Q: What does RPBE on rescaled r2SCAN geometries give for a suspended (110)-oriented film, 1.82 nm in thickness, of cubic NiAl (Pm3̄m) (9 atomic layers, with 8.6 O atoms/nm² adsorbed in an ordered layer on the top face, 300 K, current along [1-10]) (remark: not checked against measurements)?
A: The ballistic conductance per unit width G/W is 13.6 G₀/nm, the ballistic conductance normalised to cross-sectional area is 0.569 ×10¹⁵ S/m², the area-normalized ballistic conductance relative to bulk is 0.571, the (σ/τ)/(σ/τ)_bulk at equal constant τ is 0.399 and the ballistic conductance normalised by that of the bare film for the same transport direction is 0.638.

Task: estimate the PBEsol + non-self-consistent spin-orbit coupling on rescaled r2SCAN geometries result for a suspended (101̄0)-oriented film, 1.12 nm in thickness, of hexagonal MoP (P6̄m2) (8 atomic layers, unlike faces with the top one P-terminated, with 9.7 Cl atoms/nm² adsorbed in an ordered layer on the top face, 300 K, current along [0001]) (remark: not checked against measurements; the adsorbed atoms are so close that they probably repel and overlap).
Answer: ballistic conductance per unit width at E − E_F = -0.2 eV 9.89 G₀/nm, ballistic conductance per unit width at E − E_F = -0.1 eV 7.86 G₀/nm, ballistic conductance per unit width at E − E_F = +0.1 eV 7.42 G₀/nm and ballistic conductance per unit width at E − E_F = +0.2 eV 8.04 G₀/nm